DFT results

Q: What does r2SCAN+U+rVV10 give for orthorhombic CrAg5Br8 [No. 65]?
A: The electron m* (∥ a) is 3.3 mₑ, the conduction-band effective mass along c is 4.4 mₑ and the electron m* (∥ b) is 11 mₑ.

Q: What does DFT-r2SCAN give for HfIrAuZn [I-4m2]?
A: The worst-axis ρ0λ is 81.1 ×10⁻¹⁶ Ω m².

Task: estimate the DFT-r2SCAN result for trigonal ZnCu2Pt3 [No. 164].
Answer: plasma frequency 5.36 eV, RMS Fermi velocity 7.23 ×10⁵ m/s, bulk resistivity × electron mean free path 13.8 ×10⁻¹⁶ Ω m², lowest plasma frequency ωp 5.35 eV, plasma frequency along the direction where it is highest 5.40 eV and product of resistivity and electron mean free path along the most favourable axis 13.8 ×10⁻¹⁶ Ω m²

Q: What does r2SCAN+U give for monoclinic nickel pyrophosphate (Ni2P2O7) [No. 12]?
A: The density-of-states mass of conduction electrons is 11 mₑ, the effective conduction band density of states (300 K) is 8.8e+20 cm⁻³, the CB1–CB2 separation within the CBM spin channel is 0.03 eV, the effective mass of a hole (m*h) is 5.0 mₑ, the m*_DOS,h is 6.5 mₑ and the effective valence band density of states (300 K) is 4.1e+20 cm⁻³.